First-principles data

| Crystal | Symmetry | System | Method | Remark | Result |
|---|---|---|---|---|---|
| VMoMnFeAl | R3m | - | DFT (r2SCAN) | - | average DOS within approximately ±0.4 eV of the Fermi level 0.553 states/eV per atom |
| W2N3 | P63/mmc | - | HSE06+D3(BJ) | - | average DOS within approximately ±0.4 eV of the Fermi level 0.267 states/eV per atom |
| intermetallic Y6Ni3PtAg6 | P-6, no. 174 | - | DFT (PBEsol) | - | average DOS within approximately ±0.4 eV of the Fermi level 0.618 states/eV per atom; ΔH_mix relative to Y3Pt2Ag3 (P-62m) and Y3Ni2Ag3 (P-62m) 3.006 meV/atom |
| intermetallic Pt4Cu3Al3 | P3m1, no. 156 | point defect V_{Pt}^{0} (next to 4 Al and 4 Cu), 30-atom cell | HLE17 | - | average DOS within approximately ±0.4 eV of the Fermi level 0.328 states/eV per atom |
| intermetallic Mg3NiPd2Ga3 | P-62m, no. 189 | - | r2SCAN+rVV10 | doubtful | average DOS within approximately ±0.4 eV of the Fermi level 0.376 states/eV per atom |
| NbP2Si2Ta | P4mm, no. 99 | point defect V_{Si}^{0}, 24-atom cell | DFT (r2SCAN) | - | average DOS within approximately ±0.4 eV of the Fermi level 0.300 states/eV per atom |
| titanium iridium silicide (TiIrSi) | P31m, no. 157 | point defect Ti_{Ir}^{0}, 27-atom cell | DFT (PBEsol) | doubtful: the average over energy may be far from the value at the Fermi level itself, and can even change the other way | average DOS within approximately ±0.4 eV of the Fermi level 0.630 states/eV per atom |
| iridium palladium telluride (IrPd2Te6) | P-31m, no. 162 | point defect V_{Pd}^{0}, 27-atom cell | DFT (PBEsol) | - | average DOS within approximately ±0.4 eV of the Fermi level 0.398 states/eV per atom |